DFT results

MgZnO2 in P4/mmm, at 5 GPa; DFT (PBEsol) (remark: without LO-TO splitting); highest-frequency Γ mode without LO–TO splitting: 518 cm⁻¹
Pb2S5SnZn2 in R3m; DFT (PBEsol); ρ: 6.455 g/cm^3; ⟨dNN⟩: 2.662 Å; lattice parameter along the a axis: 3.875 Å; lattice constant c: 48.92 Å; mean distance d_avg of the 6 nearest atoms from the Zn site: 2.600 Å
CdS6Sn5 in C2/m; WC; computed lowest direct bandgap: 0.369 eV
TiAgGa in Amm2; HSE03; computed energy band gap: 0.00 eV
Al3As5B2 in R3m, (10-10) plane strained biaxially by -1.2%; DFT (r2SCAN); total energy per atom referenced to zero strain: 3.593 meV/atom; direction-averaged in-plane stress σip (positive for tension): -2.542 GPa
Ni2In-type strontium fluoride; GLLB-SC; computed energy band gap: 11.55 eV
CoFe2Ge in F-43m; PET-OMat-S (machine-learned potential); ΔEf: -0.17 eV per atom
GaHI in Immm; TASK; harmonic mean of the directional hole effective masses: 0.334 m0
CdGaAsS in R3m, -2% biaxial strain in the (0001) plane; hybrid DFT (HSE06); computed energy band gap: 1.47 eV
L12 Pd3Pt in Pm-3m; DFT (r2SCAN); lowest ω_opt(Γ) (< 0 if imaginary): 133.8 cm⁻¹; electron-phonon coupling constant λ: 0.443; mean free path of electrons at 300 K: 6.440 nm
Fr2H3Rb in I4/mmm; DFT (r2SCAN); lattice parameter along the a axis: 4.502 Å; lattice constant c: 19.00 Å; ρ: 4.608 g/cm^3; ⟨dNN⟩: 3.081 Å
Co5Pt in Cmmm; hybrid DFT (HSE06); ΔEf: -0.30 eV per atom
Mo7Ta in Im-3m; DFT (r2SCAN); room-temperature resistivity: 4.8 μΩ cm
ordered Mg0.2Cd0.8Te in I-4m2; DFT (PBEsol); K0: 40 GPa
ordered In0.2Ga0.2Al0.6As in Imm2; DFT (LDA); atomic volume: 23.2 Å³ per atom
AlAuNb in P-6m2; GAM; lowest ω_opt(Γ) (< 0 if imaginary): 81.22 cm⁻¹
CoIr3Sb4S4 in R3; hybrid DFT (HSE06); computed energy band gap: 1.86 eV
F6GeLiRb in P312; r2SCAN+D3(BJ)-ATM; static dielectric constant: 4.7
CdZn2SSe2 in Cm, +3% uniaxial strain along [100], other dimensions held; hybrid DFT (HSE06); computed energy band gap: 1.94 eV
ordered Mg0.5Cd0.5SiP2 in I-4, (001) plane strained biaxially by -1.2%; DFT (PBEsol); lowest ω_opt(Γ) (< 0 if imaginary): 80.88 cm⁻¹
AgLaPt2Tl2 in Cccm; DFT (PBEsol) (remark: without LO-TO splitting); highest-frequency Γ mode without LO–TO splitting: 194 cm⁻¹
K3SbSe3 in R3m; SevenNet-0 (machine-learned potential); lowest ω_opt(Γ) (< 0 if imaginary): 49.16 cm⁻¹
CaMnBr4Cl2 in C2; hybrid DFT (HSE06) (remark: doubtful: it includes the strain energy of another functional's geometry); mixing energy relative to CaMnCl6 and CaMnBr6 in the C2 structure: -2.684 meV/atom
ordered Mg0.5Zn0.5S in I-42d, under an applied pressure of 1 GPa; hybrid DFT (HSE06); computed lowest direct bandgap: 4.006 eV